Computed values

Compound	Symmetry	System	Theory	Result
Ni3Ga4(001) surface	C2/m, No. 12	slab thickness = 9.3 Å	vdW-DF-C09	surface energy 1.56 J/m²
GeS	-	nanosheet	SCAN	computed bandgap 2.03 eV